Simulation summary

According to a mean-field microkinetic model on r2SCAN+rVV10//rev-vdW-DF2 (worse than guessing on published processes), thermal ALD of nickel on Ni(111) from (η5-cyclopentadienyl)nitrosylnickel, then O2, then H2 (doses: 10 Pa for 2 s then 100 Pa for 10 s then 100 Pa for 10 s, with 5 s purges) (remark: this model missed its lab check; the model has no sink for the precursor's carbon, so any that stays limits growth; self-limited growth, with solid C favoured) has a net Ni growth per cycle (200 °C) of 3.2 atoms/nm².

At the level of a mean-field microkinetic model on rev-vdW-DF2 (worse than guessing on published processes), thermal ALD of NiSi on Ni/Si-terminated NiSi(010) (axes b < a < c) from Ni(EtCp)2, then SiH2I2 (doses: 10 Pa for 2 s then 100 Pa for 10 s, with 5 s purges) (remark: this model missed its lab check; growth from the precursor alone may be false; the model has no sink for the precursor's carbon, so any that stays limits growth; some by-products' volatility is assumed; no growth of NiSi, with solid SiC favoured; that may be false, as this functional puts deposition too far uphill) shows a net Ni growth per cycle (300 °C) of 0.011 atoms/nm² and a net Si growth per cycle (300 °C) of 0.023 atoms/nm².